Q: What does transition-state theory with Eckart tunneling on r2SCAN-D4//ωB97X-D3(BJ) (ωB97X-V for some structures) give for the gas-phase ligand exchange WHBr4 + BH3 → WH2Br3 + BH2Br (remark: not checked against measurements; a far lower saddle may exist; overstated, as the saddle lies below the reactants; another path may be far faster; strong spin-orbit coupling is left out)?
A: The log10 of the high-pressure-limit rate constant (cm³ molecule⁻¹ s⁻¹) at 100 °C is -9.7, the log10 of the high-pressure-limit rate constant (cm³ molecule⁻¹ s⁻¹) at 200 °C is -10.4, the log10 of the high-pressure-limit rate constant (cm³ molecule⁻¹ s⁻¹) at 300 °C is -10.9 and the log10 of the high-pressure-limit rate constant (cm³ molecule⁻¹ s⁻¹) at 400 °C is -11.2.

Q: What does transition-state theory with Eckart tunneling on PW6B95-D3(BJ)//ωB97X-D3(BJ) give for the protonolysis reaction Ti(OH)₂I₂(g) + H₂O(g) → Ti(OH)₃I(g) + HI(g) (remark: the same calculation in ωB97M-V missed its lab check on rates)?
A: The log10 of the high-pressure-limit rate constant (cm³ molecule⁻¹ s⁻¹) at 100 °C is -17.1, the log10 of the high-pressure-limit rate constant (cm³ molecule⁻¹ s⁻¹) at 200 °C is -16.4, the log10 of the high-pressure-limit rate constant (cm³ molecule⁻¹ s⁻¹) at 300 °C is -15.8 and the log10 of the high-pressure-limit rate constant (cm³ molecule⁻¹ s⁻¹) at 400 °C is -15.5.

Q: What does transition-state theory with Eckart tunneling on PBE0-D3(BJ)//ωB97X-D3(BJ) give for the protonolysis reaction GeH₂(NH₂)₂(g) + NH₃(g) → GeH(NH₂)₃(g) + H₂(g) (remark: the same calculation in ωB97M-V missed its lab check on rates)?
A: The log10 of the high-pressure-limit rate constant (cm³ molecule⁻¹ s⁻¹) at 100 °C is -34.7, the log10 of the high-pressure-limit rate constant (cm³ molecule⁻¹ s⁻¹) at 200 °C is -30.4, the log10 of the high-pressure-limit rate constant (cm³ molecule⁻¹ s⁻¹) at 300 °C is -27.6 and the log10 of the high-pressure-limit rate constant (cm³ molecule⁻¹ s⁻¹) at 400 °C is -25.5.

Task: estimate the transition-state theory with Eckart tunneling on PW6B95-D3(BJ)//ωB97X-D3(BJ) result for the gas-phase silylation Cu(iPr-amd) + SiHCl3 → Cu(SiCl3) + HiPr-amd (HiPr-amd: N,N'-diisopropylacetamidine, iPr-amd: N,N'-diisopropylacetamidinate) (remark: not checked against measurements; overstated, as the saddle lies below the reactants; the pair may be trapped as a complex).
Answer: log10 of the high-pressure-limit rate constant (cm³ molecule⁻¹ s⁻¹) at 100 °C -10.3, log10 of the high-pressure-limit rate constant (cm³ molecule⁻¹ s⁻¹) at 200 °C -11.4, log10 of the high-pressure-limit rate constant (cm³ molecule⁻¹ s⁻¹) at 300 °C -12.1 and log10 of the high-pressure-limit rate constant (cm³ molecule⁻¹ s⁻¹) at 400 °C -12.6

Task: estimate the transition-state theory with Eckart tunneling on r2SCAN-D4//ωB97X-D3(BJ) result for the gas-phase ligand exchange Ni(acac)2 + Al(CH3)2Cl → Ni(acac)Cl + Al(acac)(CH3)2 (acac: acetylacetonate) (remark: not checked against measurements; in ωB97M-V at 300 °C it's limited by collisions, so only an upper bound; a ground state's spin is unsure; overstated, as the saddle lies below the reactants).
Answer: log10 of the high-pressure-limit rate constant (cm³ molecule⁻¹ s⁻¹) at 100 °C -9.6, log10 of the high-pressure-limit rate constant (cm³ molecule⁻¹ s⁻¹) at 200 °C -9.6, log10 of the high-pressure-limit rate constant (cm³ molecule⁻¹ s⁻¹) at 300 °C -10.1 and log10 of the high-pressure-limit rate constant (cm³ molecule⁻¹ s⁻¹) at 400 °C -11.0

Q: What does transition-state theory with Eckart tunneling on ωB97M-V//ωB97X-D3(BJ) give for the protonolysis reaction SiBr₃F(g) + HF(g) → SiBr₂F₂(g) + HBr(g) (remark: this method missed its lab check on rates)?
A: The log10 of the high-pressure-limit rate constant (cm³ molecule⁻¹ s⁻¹) at 100 °C is -28.5, the log10 of the high-pressure-limit rate constant (cm³ molecule⁻¹ s⁻¹) at 200 °C is -25.2, the log10 of the high-pressure-limit rate constant (cm³ molecule⁻¹ s⁻¹) at 300 °C is -23.1 and the log10 of the high-pressure-limit rate constant (cm³ molecule⁻¹ s⁻¹) at 400 °C is -21.6.

Q: What does transition-state theory with Eckart tunneling on PBE0-D3(BJ)//ωB97X-D3(BJ) give for the gas-phase ligand exchange Ta(CH3O)2(CH3)3 + Al(CH3)3 → Ta(CH3O)(CH3)4 + Al(CH3O)(CH3)2 (remark: not checked against measurements)?
A: The log10 of the high-pressure-limit rate constant (cm³ molecule⁻¹ s⁻¹) at 100 °C is -18.3, the log10 of the high-pressure-limit rate constant (cm³ molecule⁻¹ s⁻¹) at 200 °C is -17.4, the log10 of the high-pressure-limit rate constant (cm³ molecule⁻¹ s⁻¹) at 300 °C is -16.8 and the log10 of the high-pressure-limit rate constant (cm³ molecule⁻¹ s⁻¹) at 400 °C is -16.4.

Task: estimate the transition-state theory with Eckart tunneling on PW6B95-D3(BJ)//ωB97X-D3(BJ) result for the gas-phase protolysis Sc(MeCp)3 + N2H4 → Sc(NH2NH)(MeCp)2 + MeCpH (MeCpH: 1-methylcyclopentadiene) (remark: the same calculation in ωB97M-V missed its lab check on rates).
Answer: log10 of the high-pressure-limit rate constant (cm³ molecule⁻¹ s⁻¹) at 100 °C -18.9, log10 of the high-pressure-limit rate constant (cm³ molecule⁻¹ s⁻¹) at 200 °C -18.1, log10 of the high-pressure-limit rate constant (cm³ molecule⁻¹ s⁻¹) at 300 °C -17.6 and log10 of the high-pressure-limit rate constant (cm³ molecule⁻¹ s⁻¹) at 400 °C -17.1

Q: What does transition-state theory with Eckart tunneling on ωB97M-V//ωB97X-D3(BJ) give for the gas-phase abstraction Co(Me-amd)2 + H → Co(CH3NC(CH3)NCH2)(Me-amd) + H2 (Me-amd: N,N'-dimethylacetamidinate) (remark: not checked against measurements; spin-contaminated; part of the path wasn't followed, so the barrier may be higher; overstated, as the saddle lies below the reactants)?
A: The log10 of the high-pressure-limit rate constant (cm³ molecule⁻¹ s⁻¹) at 100 °C is -11.1, the log10 of the high-pressure-limit rate constant (cm³ molecule⁻¹ s⁻¹) at 200 °C is -11.3, the log10 of the high-pressure-limit rate constant (cm³ molecule⁻¹ s⁻¹) at 300 °C is -11.3 and the log10 of the high-pressure-limit rate constant (cm³ molecule⁻¹ s⁻¹) at 400 °C is -11.3.

Task: estimate the transition-state theory with Eckart tunneling on r2SCAN-D4//ωB97X-D3(BJ) result for the protonolysis reaction Ta(OH)I₄(g) + H₂O(g) → Ta(OH)₂I₃(g) + HI(g) (remark: the same calculation in ωB97M-V missed its lab check on rates).
Answer: log10 of the high-pressure-limit rate constant (cm³ molecule⁻¹ s⁻¹) at 100 °C -13.5, log10 of the high-pressure-limit rate constant (cm³ molecule⁻¹ s⁻¹) at 200 °C -13.6, log10 of the high-pressure-limit rate constant (cm³ molecule⁻¹ s⁻¹) at 300 °C -13.6 and log10 of the high-pressure-limit rate constant (cm³ molecule⁻¹ s⁻¹) at 400 °C -13.6

Q: What does transition-state theory with Eckart tunneling on ωB97M-V//ωB97X-D3(BJ) give for the protonolysis reaction NbH₂Cl₃(g) + H₂(g) → NbH₃Cl₂(g) + HCl(g) (remark: this method missed its lab check on rates)?
A: The log10 of the high-pressure-limit rate constant (cm³ molecule⁻¹ s⁻¹) at 100 °C is -29.1, the log10 of the high-pressure-limit rate constant (cm³ molecule⁻¹ s⁻¹) at 200 °C is -25.6, the log10 of the high-pressure-limit rate constant (cm³ molecule⁻¹ s⁻¹) at 300 °C is -23.2 and the log10 of the high-pressure-limit rate constant (cm³ molecule⁻¹ s⁻¹) at 400 °C is -21.6.

Q: What does transition-state theory with Eckart tunneling on PBE0-D3(BJ)//ωB97X-D3(BJ) give for the abstraction reaction NH₂ + Cu(Me-amd) → NH₃ + Cu(CH₃NC(CH₃)NCH₂) (gas phase) (Me-amd: N,N'-dimethylacetamidinate) (remark: not checked against measurements; in ωB97M-V at 300 °C it's limited by collisions, so only an upper bound; overstated, as the saddle lies below the reactants; the pair may be trapped as a complex)?
A: The log10 of the high-pressure-limit rate constant (cm³ molecule⁻¹ s⁻¹) at 100 °C is -9.2, the log10 of the high-pressure-limit rate constant (cm³ molecule⁻¹ s⁻¹) at 200 °C is -9.2, the log10 of the high-pressure-limit rate constant (cm³ molecule⁻¹ s⁻¹) at 300 °C is -9.1 and the log10 of the high-pressure-limit rate constant (cm³ molecule⁻¹ s⁻¹) at 400 °C is -9.1.

Task: estimate the transition-state theory with Eckart tunneling on r2SCAN-D4//ωB97X-D3(BJ) result for the protonolysis reaction B(CH₃)₃(g) + PH₃(g) → CH₃B(CH₃)PH₂(g) + CH₄(g) (remark: the same calculation in ωB97M-V missed its lab check on rates).
Answer: log10 of the high-pressure-limit rate constant (cm³ molecule⁻¹ s⁻¹) at 100 °C -28.0, log10 of the high-pressure-limit rate constant (cm³ molecule⁻¹ s⁻¹) at 200 °C -25.0, log10 of the high-pressure-limit rate constant (cm³ molecule⁻¹ s⁻¹) at 300 °C -23.0 and log10 of the high-pressure-limit rate constant (cm³ molecule⁻¹ s⁻¹) at 400 °C -21.6

Task: estimate the transition-state theory with Eckart tunneling on r2SCAN-D4//ωB97X-D3(BJ) result for the protonolysis reaction GaH₂(CH₃)(g) + H₂(g) → GaH₃(g) + CH₄(g) (remark: the same calculation in ωB97M-V missed its lab check on rates).
Answer: log10 of the high-pressure-limit rate constant (cm³ molecule⁻¹ s⁻¹) at 100 °C -27.1, log10 of the high-pressure-limit rate constant (cm³ molecule⁻¹ s⁻¹) at 200 °C -24.2, log10 of the high-pressure-limit rate constant (cm³ molecule⁻¹ s⁻¹) at 300 °C -22.1 and log10 of the high-pressure-limit rate constant (cm³ molecule⁻¹ s⁻¹) at 400 °C -20.7

Task: estimate the transition-state theory with Eckart tunneling on r2SCAN-D4//ωB97X-D3(BJ) result for the protonolysis reaction Ga(C₂H₅)₂Cl(g) + HCl(g) → Ga(C₂H₅)Cl₂(g) + C₂H₆(g) (remark: the same calculation in ωB97M-V missed its lab check on rates).
Answer: log10 of the high-pressure-limit rate constant (cm³ molecule⁻¹ s⁻¹) at 100 °C -15.2, log10 of the high-pressure-limit rate constant (cm³ molecule⁻¹ s⁻¹) at 200 °C -14.8, log10 of the high-pressure-limit rate constant (cm³ molecule⁻¹ s⁻¹) at 300 °C -14.5 and log10 of the high-pressure-limit rate constant (cm³ molecule⁻¹ s⁻¹) at 400 °C -14.3

Task: estimate the transition-state theory with Eckart tunneling on PW6B95-D3(BJ)//ωB97X-D3(BJ) result for the gas-phase protolysis Ir(CH2CHCHCH2)Cp + HCl → Ir(CH2CHCHCH2)Cl + CpH (remark: the same calculation in ωB97M-V missed its lab check on rates).
Answer: log10 of the high-pressure-limit rate constant (cm³ molecule⁻¹ s⁻¹) at 100 °C -29.6, log10 of the high-pressure-limit rate constant (cm³ molecule⁻¹ s⁻¹) at 200 °C -26.1, log10 of the high-pressure-limit rate constant (cm³ molecule⁻¹ s⁻¹) at 300 °C -23.7 and log10 of the high-pressure-limit rate constant (cm³ molecule⁻¹ s⁻¹) at 400 °C -22.0